First-principles data

bare Ru(0001), surface Ru atom (bonded to 9 Ru, and to N of the adsorbate; 0.4 Å above the adsorbate-free surface's top heavy atom) beside reacted NF3 (split into N (on Ru) and 3 × F (on Ru)), coverage 0.99 per nm² | r2SCAN on r2SCAN+rVV10 geometries (remark: other products may be lower) | Bader charge on Ru in the ground state 0.41 e | q_Bader(Ru) with the core hole (hole charge included) 0.04 e